{"compound": "TiV2NbO8", "space_group": "Pmmm", "system": "at 5 GPa", "method": "PBEsol", "density of electronic states g(E) within roughly 0.4 eV on either side of the Fermi level [states/eV per atom]": 0.465, "spin polarization near E_F [%]": 78.35, "largest local spin magnetic moment μ_spin [μB]": 1.072}